DFT results

SrNiCu₂ in R-3m by PBEsol -> formation energy from the elements -0.03 eV/atom
MgCdZn₂O₄ in Amm2 by r2SCAN -> formation energy from the elements -1.77 eV/atom
W₂AlNi in Pmm2 by PBEsol -> formation energy from the elements 0.09 eV/atom
MgRh2AgB in P4/mmm by r2SCAN -> formation energy from the elements -0.25 eV/atom
Al₅N₂As₃ in R3m by BEEF-vdW -> formation energy from the elements -0.41 eV/atom
Ca₂In₄SiGe₃ in Cm by PET-MAD-S 1.6 (machine-learned potential) -> formation energy from the elements -0.33 eV/atom
ScGeSbSe₄ in R3m by HSE06 (remark: doubtful: it includes the strain energy of another functional's geometry) -> formation energy from the elements -0.80 eV/atom
W₃Ge₂Si₄ in C222 by LDA (remark: doubtful: it includes the strain energy of another functional's geometry) -> formation energy from the elements -0.20 eV/atom
ScCo₂Pb in Fm-3m by r2SCAN+rVV10 -> formation energy from the elements -0.10 eV/atom
MgAu₂F₈ in C2/m by SevenNet-l3i5+D3(BJ) (machine-learned potential) -> formation energy from the elements -1.71 eV/atom
InAl₃P₂Sb₂ in P3m1 by WC (remark: doubtful: it includes the strain energy of another functional's geometry) -> formation energy from the elements -0.22 eV/atom
Zr3Zn in I4/mmm by r2SCAN+SOC -> formation energy from the elements -0.13 eV/atom
MgScAlO₄ in R3m by r2SCAN -> formation energy from the elements -3.43 eV/atom
Pb3SnSe4 in C2/m by r2SCAN -> formation energy from the elements -0.61 eV/atom
SrPt2In2 in I4/mmm by r2SCAN+rVV10 -> formation energy from the elements -0.78 eV/atom
MgCdZnO₃ in R3m by PBEsol -> formation energy from the elements -1.68 eV/atom
Ba3In2O6 in I4/mmm by PBEsol -> formation energy from the elements -2.23 eV/atom
BeZnHgTe₃ in Cc by SevenNet-l3i5 (machine-learned potential) -> formation energy from the elements -0.33 eV/atom
CoAlGe in P4/nmm by HSE06 -> formation energy from the elements -0.27 eV/atom
Ag3Co4Si4 in I-43m by r2SCAN -> formation energy from the elements 0.01 eV/atom
RbLiZrF₆ in P312 by LDA (remark: doubtful: it includes the strain energy of another functional's geometry) -> formation energy from the elements -3.58 eV/atom
BaLaTe₂ in R-3m by r2SCAN+D3(BJ) -> formation energy from the elements -1.96 eV/atom
Ca2IrB in R3m by r2SCAN -> formation energy from the elements -0.46 eV/atom
Pt2AuCu in P4/mmm by PBEsol -> formation energy from the elements -0.01 eV/atom